transition-state theory on optB88-vdW//r2SCAN+rVV10 gives tetrakis(dimethylamido)molybdenum adsorbed on a full inhibitor layer of butanethiol (bound by BuSH → C4H9* + S* + ½ H2; 2.7 per nm²) on bare W(110) (1.48 nm² cell, gas at 10 Pa) (remark: not checked against measurements; with estimated vibrations) a lg θ_eq for molecular adsorption at 250 °C, with no reactions considered of -4.2.

transition-state theory on optB88-vdW//r2SCAN+rVV10 predicts that tetrakis(dimethylamido)molybdenum adsorbed on a full inhibitor layer of acetylacetone (enol) (bound by Hacac + OH* → C5H7O2* + H2O; 3.6 per nm²), less one molecule per cell, on amorphous Al2O3 with 7.2 OH/nm² (at a gas pressure of 10 Pa, in a 1.11 nm² simulation cell) (remark: not checked against measurements; one patch of a glass that a learned potential made; the slab has a lower form; with estimated vibrations) has a lg θ_eq for molecular adsorption at 250 °C, with no reactions considered of -5.6.

transition-state theory on optB88-vdW//r2SCAN+rVV10 predicts that butanoic acid adsorbed on clean Mo(110) surface (at a gas pressure of 10 Pa, in a 1.12 nm² simulation cell) (remark: not checked against measurements) has a lg θ_eq for molecular adsorption at 250 °C, with no reactions considered of 0.0.

transition-state theory on rev-vdW-DF2//r2SCAN+rVV10 predicts that tricarbonyl(trimethylenemethane)ruthenium adsorbed on a full inhibitor layer of dichlorodimethylsilane (bound by SiMe2Cl2 + H* → SiC2H6Cl* + HCl; 2.6 per nm²) on amorphous Si3N4 with 4.3 NH2 and 4.3 NH per nm² (1.16 nm² cell, gas at 10 Pa) (remark: not checked against measurements; one patch of a glass that a learned potential made; the slab has a lower form; with estimated vibrations) has a lg θ_eq for molecular adsorption at 250 °C, with no reactions considered of -9.7.

transition-state theory on ωB97M-V//r2SCAN+rVV10 gives AsH3 adsorbed on dried amorphous SiO2 surface exposing strained Si sites (free OH density 1.4 nm⁻²) (at a gas pressure of 10 Pa, in a 1.45 nm² simulation cell) (remark: not checked against measurements; one patch of a glass that a learned potential made; the slab has a lower form) a lg θ_eq for molecular adsorption at 250 °C, with no reactions considered of -8.5.

transition-state theory on rev-vdW-DF2//r2SCAN+rVV10 predicts that HfCl4 adsorbed on a full inhibitor layer of acetic acid (bound by AcOH + OH* → C2H3O2* + H2O; 4.1 per nm²), less one molecule per cell, on amorphous MoO3 with 4.1 OH/nm² (model of the native oxide on Mo) (at a gas pressure of 10 Pa, in a 1.46 nm² simulation cell) (remark: not checked against measurements; a better pose may have been missed; a structure isn't fully relaxed; one patch of a glass that a learned potential made; the reference layer relaxed to a lower form; with estimated vibrations) has a lg θ_eq for molecular adsorption at 250 °C, with no reactions considered of -5.5.

transition-state theory on rev-vdW-DF2//r2SCAN+rVV10 predicts that (cyclopentadienyl)tris(dimethylamido)hafnium adsorbed on a full inhibitor layer of aniline (bound by aniline → C6H6N* + ½ H2; 1.9 per nm²), less one molecule per cell, on bare Ru(0001) (1.57 nm² cell, gas at 10 Pa) (remark: not checked against measurements; with estimated vibrations) has a lg θ_eq for molecular adsorption at 250 °C, with no reactions considered of -1.1.

transition-state theory on ωB97M-V//r2SCAN+rVV10 predicts that HfCl4 adsorbed on amorphous HfO2 with 6.7 OH per nm² (1.19 nm² cell, gas at 10 Pa) (remark: not checked against measurements; one patch of a glass that a learned potential made) has a lg θ_eq for molecular adsorption at 250 °C, with no reactions considered of 0.0.

transition-state theory on r2SCAN+rVV10 gives H2 adsorbed on a full inhibitor layer of 3-hexyne (bound by hexyne + H* → C6H11*; 2.7 per nm²) on amorphous TiO2 with 4.1 OH/nm² (at a gas pressure of 10 Pa, in a 1.46 nm² simulation cell) (remark: this method missed its lab check on layers' densities and losses; one patch of a glass that a learned potential made) a lg θ_eq for molecular adsorption at 250 °C, with no reactions considered of -7.8.

transition-state theory on HSE06-D3(BJ)//r2SCAN+rVV10 gives dichlorobis(cyclopentadienyl)hafnium adsorbed on amorphous Ta2O5 with 4.7 OH/nm² (at a gas pressure of 10 Pa, in a 1.27 nm² simulation cell) (remark: not checked against measurements; one patch of a glass that a learned potential made; the slab has a lower form) a lg θ_eq for molecular adsorption at 250 °C, with no reactions considered of 0.0.

transition-state theory on r2SCAN+rVV10 predicts that imidazole adsorbed on clean Cu(111) surface (at a gas pressure of 10 Pa, in a 0.88 nm² simulation cell) has a lg θ_eq for molecular adsorption at 250 °C, with no reactions considered of -3.3.

transition-state theory on r2SCAN+rVV10 predicts that SiH4 adsorbed on Cl-terminated Si(100)-(2×1), one Cl per surface dimer atom (at a gas pressure of 10 Pa, in a 1.18 nm² simulation cell) (remark: not checked against measurements) has a lg θ_eq for molecular adsorption at 250 °C, with no reactions considered of -8.2.

transition-state theory on rev-vdW-DF2//r2SCAN+rVV10 predicts that MoOCl4 adsorbed on a full inhibitor layer of bis(dimethylamino)dimethylsilane (bound by SiMe2(NMe2)2 → SiC4H12N* + C2H6N*; 1.1 per nm²), less one molecule per cell, on pristine (100) surface of TiN (at a gas pressure of 10 Pa, in a 1.78 nm² simulation cell) (remark: not checked against measurements; its electronic state is in doubt; with estimated vibrations) has a lg θ_eq for molecular adsorption at 400 °C, with no reactions considered of 0.0.

transition-state theory on r2SCAN+rVV10 predicts that tricarbonyl(trimethylenemethane)ruthenium adsorbed on a full inhibitor layer of (dimethylamino)trimethylsilane (bound by SiMe3(NMe2) → SiC5H14N* + ½ H2; 2.0 per nm²) on clean Co(0001) surface (at a gas pressure of 10 Pa, in a 1.47 nm² simulation cell) (remark: not checked against measurements; it binds more strongly between the inhibitors; rates may be too high at low temperature; with estimated vibrations) has a lg θ_eq for molecular adsorption at 250 °C, with no reactions considered of -7.9.

transition-state theory on rev-vdW-DF2//r2SCAN+rVV10 gives tricarbonyl(trimethylenemethane)ruthenium adsorbed on a full inhibitor layer of bis(dimethylamino)dimethylsilane (bound by SiMe2(NMe2)2 + H* → SiC4H12N* + C2H7N; 2.3 per nm²) on hydroxylated m-ZrO2(-111) surface (4.5 bridging OH/nm²) (at a gas pressure of 10 Pa, in a 1.33 nm² simulation cell) (remark: not checked against measurements; the reference layer relaxed to a lower form; with estimated vibrations) a lg θ_eq for molecular adsorption at 250 °C, with no reactions considered of -11.4.